{"compound": "Pd2S3", "space_group": "Cmcm", "method": "r²SCAN+rVV10", "crystallographic density Dx [g/cm3]": 5.14, "energy above the convex hull of competing phases [meV atom⁻¹]": 74, "atomization energy per atom [eV atom⁻¹]": 3.94}
{"compound": "LuGaO3", "space_group": "P63cm, No. 185", "method": "r²SCAN", "crystallographic density Dx [g/cm3]": 8.23, "energy above the convex hull of competing phases [meV atom⁻¹]": 12, "atomization energy per atom [eV atom⁻¹]": 6.13, "experiment": "LuGaO3 (phase not stated): density 8.8 g/cm³"}
{"compound": "Fe64CoSi63", "space_group": "Pm-3m, No. 221", "method": "r²SCAN", "crystallographic density Dx [g/cm3]": 6.92, "energy above the convex hull of competing phases [meV atom⁻¹]": 14, "atomization energy per atom [eV atom⁻¹]": 4.93, "density of states at the Fermi level [per eV per atom]": 0.09}
{"compound": "PdGeS3", "space_group": "C2/m", "method": "r²SCAN+rVV10", "crystallographic density Dx [g/cm3]": 4.27, "energy above the convex hull of competing phases [meV atom⁻¹]": -2, "atomization energy per atom [eV atom⁻¹]": 3.96, "experiment": "PdGeS3 (monoclinic): density 4.298 g/cm³ (X-ray density)"}
{"compound": "HoGaO3", "space_group": "Pnma", "method": "r²SCAN", "crystallographic density Dx [g/cm3]": 8.66, "energy above the convex hull of competing phases [meV atom⁻¹]": 27}
{"compound": "CoZnSb2", "space_group": "P-3m1", "method": "r²SCAN", "crystallographic density Dx [g/cm3]": 8.00, "energy above the convex hull of competing phases [meV atom⁻¹]": 75, "atomization energy per atom [eV atom⁻¹]": 2.86, "density of states at the Fermi level [per eV per atom]": 0.36}
{"compound": "Pd2PtBi", "space_group": "Pmma", "method": "r²SCAN+rVV10", "crystallographic density Dx [g/cm3]": 14.90, "energy above the convex hull of competing phases [meV atom⁻¹]": 32, "atomization energy per atom [eV atom⁻¹]": 4.57, "density of states at the Fermi level [per eV per atom]": 0.40}
{"compound": "Ti18Nb12B36N", "space_group": "Amm2, No. 38", "system": "no spin", "method": "r²SCAN", "crystallographic density Dx [g/cm3]": 5.73, "atomization energy per atom [eV atom⁻¹]": 6.71, "density of states at the Fermi level [per eV per atom]": 0.25}
{"compound": "Zr5Sb3N", "space_group": "P63/mcm, No. 193", "method": "r²SCAN", "crystallographic density Dx [g/cm3]": 7.82, "energy above the convex hull of competing phases [meV atom⁻¹]": 30, "atomization energy per atom [eV atom⁻¹]": 5.59, "density of states at the Fermi level [per eV per atom]": 0.63}
{"compound": "michenerite (BiPdTe)", "method": "r²SCAN", "crystallographic density Dx [g/cm3]": 9.68, "energy above the convex hull of competing phases [meV atom⁻¹]": -29, "atomization energy per atom [eV atom⁻¹]": 3.23, "density of states at the Fermi level [per eV per atom]": 0.46, "experiment": "density 10 g/cm³ (michenerite, calculated from X-ray cell)"}
{"compound": "ullmannite-type PdSbSe", "method": "r²SCAN+rVV10", "crystallographic density Dx [g/cm3]": 7.94, "energy above the convex hull of competing phases [meV atom⁻¹]": -81, "atomization energy per atom [eV atom⁻¹]": 3.77, "density of states at the Fermi level [per eV per atom]": 0.41, "experiment": "density 8.09 g/cm³ (milotaite, calculated from X-ray cell)"}
{"compound": "Na3CuI4", "space_group": "Pmn21", "method": "r²SCAN", "crystallographic density Dx [g/cm3]": 3.37, "energy above the convex hull of competing phases [meV atom⁻¹]": 83, "atomization energy per atom [eV atom⁻¹]": 2.60}
{"compound": "SrThN2", "space_group": "R-3m", "method": "r²SCAN", "crystallographic density Dx [g/cm3]": 7.89, "energy above the convex hull of competing phases [meV atom⁻¹]": -177, "atomization energy per atom [eV atom⁻¹]": 5.86}
{"compound": "BaAg2O4", "space_group": "I41/a, No. 88", "method": "r²SCAN+U", "crystallographic density Dx [g/cm3]": 6.55, "energy above the convex hull of competing phases [meV atom⁻¹]": -90}
{"compound": "TbFe2Al", "space_group": "P-3m1, No. 164", "method": "r²SCAN", "crystallographic density Dx [g/cm3]": 7.33, "energy above the convex hull of competing phases [meV atom⁻¹]": 65, "density of states at the Fermi level [per eV per atom]": 0.60}
{"compound": "Rh5CdGa4", "space_group": "P4/mmm, No. 123", "method": "r²SCAN", "crystallographic density Dx [g/cm3]": 10.69, "energy above the convex hull of competing phases [meV atom⁻¹]": -2, "atomization energy per atom [eV atom⁻¹]": 4.62, "density of states at the Fermi level [per eV per atom]": 0.22}
{"compound": "Pd5SnP", "space_group": "P4/mmm, No. 123", "method": "r²SCAN", "crystallographic density Dx [g/cm3]": 10.37, "energy above the convex hull of competing phases [meV atom⁻¹]": -34, "atomization energy per atom [eV atom⁻¹]": 4.43, "density of states at the Fermi level [per eV per atom]": 0.43}
{"compound": "Cu4Se5S", "space_group": "Pmmn, No. 59", "method": "r²SCAN", "crystallographic density Dx [g/cm3]": 5.86, "energy above the convex hull of competing phases [meV atom⁻¹]": 71, "atomization energy per atom [eV atom⁻¹]": 3.23, "density of states at the Fermi level [per eV per atom]": 0.64}
{"compound": "Cu5Sc5O13", "space_group": "P1, No. 1", "method": "r²SCAN", "crystallographic density Dx [g/cm3]": 4.69, "energy above the convex hull of competing phases [meV atom⁻¹]": 60, "atomization energy per atom [eV atom⁻¹]": 5.69}
{"compound": "Tl2(SeO3)3", "space_group": "P21/c, No. 14", "method": "r²SCAN", "crystallographic density Dx [g/cm3]": 5.82, "energy above the convex hull of competing phases [meV atom⁻¹]": -20, "atomization energy per atom [eV atom⁻¹]": 3.48}
{"compound": "Zr3GaC", "space_group": "Cmcm, No. 63", "method": "GGA-PBEsol", "crystallographic density Dx [g/cm3]": 6.82, "energy above the convex hull of competing phases [meV atom⁻¹]": -22, "density of states at the Fermi level [per eV per atom]": 0.78}
{"compound": "Mg15Sn", "space_group": "P-6m2", "method": "r²SCAN", "crystallographic density Dx [g/cm3]": 2.22, "energy above the convex hull of competing phases [meV atom⁻¹]": 29, "atomization energy per atom [eV atom⁻¹]": 1.83, "density of states at the Fermi level [per eV per atom]": 0.40}
{"compound": "Nb6Mo5Ru", "space_group": "Immm, No. 71", "method": "r²SCAN", "crystallographic density Dx [g/cm3]": 9.53, "energy above the convex hull of competing phases [meV atom⁻¹]": -7, "atomization energy per atom [eV atom⁻¹]": 6.28, "density of states at the Fermi level [per eV per atom]": 0.55}
{"compound": "Hf4N3", "space_group": "R-3m, No. 166", "method": "r²SCAN", "crystallographic density Dx [g/cm3]": 13.54, "energy above the convex hull of competing phases [meV atom⁻¹]": 55, "atomization energy per atom [eV atom⁻¹]": 7.33, "density of states at the Fermi level [per eV per atom]": 0.26}
{"compound": "AlZr7N8", "space_group": "Fm-3m, No. 225", "method": "r²SCAN", "crystallographic density Dx [g/cm3]": 6.92, "energy above the convex hull of competing phases [meV atom⁻¹]": 132, "atomization energy per atom [eV atom⁻¹]": 6.89, "density of states at the Fermi level [per eV per atom]": 0.29}
{"compound": "Ni2SnO4", "space_group": "Fd-3m", "method": "r²SCAN+U", "crystallographic density Dx [g/cm3]": 6.38, "energy above the convex hull of competing phases [meV atom⁻¹]": 65}
{"compound": "GeSb4Se7", "space_group": "P-3m1, No. 164", "method": "r²SCAN+D4", "crystallographic density Dx [g/cm3]": 5.81, "energy above the convex hull of competing phases [meV atom⁻¹]": 28}
{"compound": "OsPdSb6", "space_group": "C2/m, No. 12", "method": "r²SCAN+rVV10", "crystallographic density Dx [g/cm3]": 8.36, "energy above the convex hull of competing phases [meV atom⁻¹]": -39, "atomization energy per atom [eV atom⁻¹]": 3.92, "density of states at the Fermi level [per eV per atom]": 0.01}
{"compound": "Sc4CoNi2", "space_group": "I4/mmm, No. 139", "method": "r²SCAN", "crystallographic density Dx [g/cm3]": 4.96, "energy above the convex hull of competing phases [meV atom⁻¹]": 28, "atomization energy per atom [eV atom⁻¹]": 4.65, "density of states at the Fermi level [per eV per atom]": 0.61}
{"compound": "BaIrGa3", "space_group": "Imma, No. 74", "method": "r²SCAN+rVV10", "crystallographic density Dx [g/cm3]": 8.16, "energy above the convex hull of competing phases [meV atom⁻¹]": 8, "atomization energy per atom [eV atom⁻¹]": 4.37, "density of states at the Fermi level [per eV per atom]": 0.26}
{"compound": "CeCrSbO6", "space_group": "P-31c, No. 163", "method": "r²SCAN+U", "crystallographic density Dx [g/cm3]": 6.04, "energy above the convex hull of competing phases [meV atom⁻¹]": 41}
{"compound": "Cd4Te3S", "space_group": "P-43m", "method": "r²SCAN+rVV10", "crystallographic density Dx [g/cm3]": 5.61, "energy above the convex hull of competing phases [meV atom⁻¹]": 27, "atomization energy per atom [eV atom⁻¹]": 2.55}